{"formula": "reaction Ru(cymene)(tmm)* → Ru(tmm)* + cymene* on Ru(0001) precovered with 5.0 H per nm²", "case": "1.59 nm² cell, cymene: p-cymene, tmm: trimethylenemethane", "xc": "rev-vdW-DF2", "remark": "this method missed its lab check on clean surfaces' barriers; the search may have missed a lower arrangement of the layer; the saddle is mainly another motion than the bond's breaking; the clean surface's value is doubtful", "TS energy shift, covered minus clean surface, gas-referenced [eV]": 0.18}
{"formula": "SiO2 (amorphous, surface OH: 4.1 nm⁻²)", "case": "band of the Si-O stretch of OH bonded to Si (mixed with the bend of OH bonded to Si; motion of the slab's own bonds; the higher in wavenumber of 2 such; one mode per cell) at the reacting site after the step O-H* + SiMe3(OMe) → O-SiMe2(OMe)* + CH4, lateral cell size 1.5 nm²", "xc": "r2SCAN+rVV10", "remark": "such values missed their lab check in r2SCAN+rVV10; one small patch, and a learned potential made the glass; the product may have lower forms", "harmonic frequency ω [cm^-1]": 1003, "harmonic wavenumber after deuteration (H → D) [cm^-1]": 1016}
{"formula": "IGZO", "sg": "P2/m", "case": "Zn antisite on the Ga site adjacent to N substituting for O, ordered cation arrangement, at the O site with 2 Ga and 2 Zn nearest neighbours, mean distance 1.99 Å, net magnetization 2 μB in charge state 0 and 1 μB in charge state -1, metastable structure in charge state -1", "xc": "HISS", "remark": "one charge is never the lowest (negative U); the pair isn't bound at some charges", "mass-weighted atomic displacement between the relaxed 0 and -1 charge states [amu^½ Å]": 2.50, "ΔR_max between charge states 0 and -1 [Å]": 0.15}
{"formula": "adlayer of chd on Ir(100)", "case": "1.19 nm² cell, chd: 1,3-cyclohexadiene", "xc": "rev-vdW-DF2", "remark": "at best metastable in rev-vdW-DF2; a forced packing, past saturation", "φ (coverage 4.2 nm⁻²) [eV]": 3.92, "mean Bader partial charge summed over each adsorbate, at 4.2 adsorbates per square nanometer [e]": -0.19, "φ (coverage 5.0 nm⁻²) [eV]": 3.72, "mean Bader partial charge summed over each adsorbate, at 5.0 adsorbates per square nanometer [e]": -0.23}
{"formula": "clean β2(2×4) reconstruction of InAs(001)", "case": "reaction In(CH3)3(g) → In(CH3)2* + CH3* (dissociative adsorption) at the two atoms of one dimer (bare As and bare As), topmost dimer, cell area 2.96 nm²", "xc": "r2SCAN+rVV10", "R(In-As) in the transition-state geometry, new bond [Å]": 4.39, "R(C-As) in the transition-state geometry, new bond [Å]": 2.36, "d(In–C) at the TS (bond cleaved) [Å]": 2.62, "lower bound on the imaginary frequency of the transition state [cm^-1]": 162}
{"formula": "Si–N bond-breaking reaction of Si(NH2)(OH)2-NHSiH3 (a cluster representing silicon nitride) with HF and HCl in water", "case": "3 additional explicit water molecules, 1 M preassociated etchant, associative pathway", "xc": "LC-ωPBE-D3(BJ)/SMD//B3LYP-D4", "remark": "this method missed its lab check; no saddle was found, so a constrained structure stands in for it", "Gibbs free energy of TS3 (Si-N bond cleavage) relative to the separated reactants at 25 °C [kJ mol⁻¹]": -54.8}
{"formula": "a single Cl adatom on bare TaC(100)", "xc": "r2SCAN+rVV10", "remark": "not checked against measurements", "adatom binding energy relative to the free atom (negative = bound) [eV]": -4.040}
{"formula": "wurtzite Al0.67Sc0.33N(0001) capacitor with short-circuited Pd(001) electrodes", "case": "MFM stack with abrupt interfaces, single-domain FE of 8 cation layers, lower-fraction cation in ordered zigzag chains, FCC palladium strained to the FE lattice", "xc": "spin-polarized r2SCAN+rVV10 on geometries relaxed without spin", "remark": "the same calculation in r2SCAN+rVV10 missed its lab check; the electrode is strained by up to 6.7%; an electrode reconstructed; includes any change in the interface's bonding", "n-type SBH difference between polarization states (away from minus toward the electrode) [eV]": 0.56}